Computed values

We ran MS2 on PbTeWO6 (P3) and found that its hole mass (harmonic mean over directions) is 1.571 m_e. We ran PBEsol on PrMgPO (R-3m) and found that its energy of formation is -1.99 eV/atom.